Hf2IrAl3 (P63/mmc), (10-10) surface, 13.5 Å film
functional: DFT (r2SCAN)
work function Φ: 3.8 eV

Hf1 S6 Zr1 (#6)
functional: r2SCAN+D3(BJ)
bulk modulus: 45 GPa

Co1 Fe9 Pt2 (#123), substitutional Mn impurity at the Fe site (site 3 of 4), 1-in-18 replacement
functional: PET-OMat-S (machine-learned potential)
ΔE_sub: 0.0 eV

Mg1 S5 Se3 Zn7 (#156), substitutional P impurity at the S site (site 5 of 5), 1-in-15 replacement
functional: DFT-PBEsol
ΔE_sub: 2.6 eV

Ge1 Ni1 V1 (#11)
functional: DFT-PBEsol
remark: without LO-TO splitting
highest Γ-point phonon frequency: 323 cm^-1

Sc3O (P63/mcm), neutral O vacancy, 24-atom cell, O-rich
functional: SevenNet-l3i5 (machine-learned potential)
formation enthalpy: 6.5 eV

Ge2 Mo5 V1 (#115), neutral vanadium vacancy, 32-atom supercell, referenced to the pure elements
functional: r2SCAN+D3(BJ)
remark: doubtful
formation enthalpy: 2.9 eV

Pd2 Se2 Y7 (#44)
functional: DFT (r2SCAN)
V/N: 26 Å³/atom

Al1 Hf1 Ni1 (#189), neutral Ni vacancy (6-fold site), supercell of 27 atoms
functional: DFT (r2SCAN)
mean outward displacement of first-shell atoms from the defect site: -0.186 Å
displacement d_max of the most displaced host atom: 0.260 Å

Al1 Bi2 In1(110) slab (#122), film 9.3 angstroms in thickness
functional: DFT-PBEsol
electron affinity (EA): 3.8 eV

ZnWO4 (P21/c), (010) surface, 11.7 Å film
functional: DFT-PBEsol
surface energy: 0.4 J/m^2

CsRb3TeSSe4 (Cm)
functional: hybrid DFT (HSE06)
V/N: 37 Å³/atom

Ga1 Mn4 V3 (#47), substitutional Pb impurity at the Ga site, 1-in-4 replacement
functional: DFT (r2SCAN)
remark: doubtful
unit cell dimension a: 3.105 Å
lattice parameter b: 4.286 Å
lattice parameter c: 8.547 Å
⟨d_NN⟩ (dopant site, 14-fold coordination): 2.894 Å
relative change in mean atomic volume: 4.773 %

K1 Na2 Ni1 O2 (#139), neutral K vacancy, supercell of 30 atoms
functional: DFT (r2SCAN)
displacement d_max of the most displaced host atom: 0.221 Å

Ca2Ir2Al3 (C2/m), neutral Ir-on-Al antisite (next to 3 Al and 3 Ir), 28-atom cell
functional: DFT (r2SCAN)
electronic density of states near the Fermi level (within about 0.4 eV): 0.483 states/eV per atom

Mg1 Mo1 N2 (#194), substitutional vanadium impurity at the Mg site, 1-in-8 replacement
functional: GAM
ΔE_sub: 1.6 eV

Y5Ge3 (P63/mcm), Co substituting for Ge, 8.33% Co
functional: hybrid DFT (HSE06)
electronic density of states near the Fermi level (within about 0.4 eV): 0.448 states/eV per atom

Ag1 Ba1 Na1 Se4 Sn1(100) slab (#82), film 3.7 angstroms in thickness
functional: DFT-PBEsol
computed band-gap energy: 1.9 eV

Ga3FeN4 (P-43m)
functional: MACE-MPA-0 (machine-learned potential)
remark: not the ground state
V/N: 12 Å³/atom

Ca1 Cu3 Se3 (#148), substitutional Mg impurity at the Ca site, 1-in-4 replacement
functional: DFT (r2SCAN)
electronic density of states near the Fermi level (within about 0.4 eV): 0.611 states/eV per atom

monoclinic lanthanum tantalate, substitutional Y impurity at the La site, dopant: Y, 25%
functional: r2SCAN+SOC
computed widest DOS gap near the Fermi level E_F: 3.955 eV
computed E_LUMO − E_HOMO: 3.955 eV

Au4 Mg1 Sc1 Zn2 (#166), neutral Au antisite on the Mg site, 32-atom supercell, referenced to the pure elements
functional: OFR2
remark: doubtful: it includes the strain energy of another functional's geometry
formation enthalpy: 1.4 eV

Al4 As1 Ga1 P4(010) slab (#8), film 7.8 angstroms in thickness
functional: LAK
remark: doubtful: it includes the strain energy of another functional's geometry
surface energy: 1.0 J/m^2

La2Pt3PdSn2 (P3m1)
functional: MACE-MPA-0 (machine-learned potential)
bulk modulus: 90 GPa

SrTeF6 (C2/m), (010) surface, 9.5 Å film
functional: hybrid DFT (HSE06)
electron affinity (EA): 2.7 eV

Cd1 S7 Zn6 (#160), substitutional B impurity at the Zn site (site 2 of 6), 1-in-18 replacement
functional: hybrid DFT (HSE06)
computed widest DOS gap near the Fermi level E_F: 2.237 eV
computed E_LUMO − E_HOMO: 0.000 eV

F4 Hg1 Na2 (#12)
functional: PET-MAD-S 1.6 (machine-learned potential)
heat of formation: -2.4 eV/atom

Fe4 Pd5 (#139)
functional: MACE-MPA-0 (machine-learned potential)
arithmetic mean of the Voigt and Reuss shear moduli: 65.37 GPa
Hill-averaged Young's modulus: 172.9 GPa
C11: 270.6 GPa
C12: 87.18 GPa
C13: 136.7 GPa
C33: 201.9 GPa

Ga1 Rh1 Zr1(10-10) slab (#189), film 12.5 angstroms in thickness
functional: hybrid DFT (HSE06)
electronic density of states near the Fermi level (within about 0.2 eV): 0.465 states/eV per atom

Al1 Ir2 Sb1 Ta2(110) slab (#122), film 10.7 angstroms in thickness
functional: DFT (r2SCAN)
surface energy: 2.4 J/m^2

Ba1 Ga6 Mg2(100) slab (#71), film 6.5 angstroms in thickness
functional: DFT (r2SCAN)
work function Φ: 3.7 eV

Al4 Co3(10-11) slab (#166), film 6.8 angstroms in thickness
functional: DFT (r2SCAN)
electronic density of states near the Fermi level (within about 0.2 eV): 0.435 states/eV per atom
spin polarization near E_F: -43.33 %
maximum spin magnetic moment on a single atom: 1.415 Bohr magnetons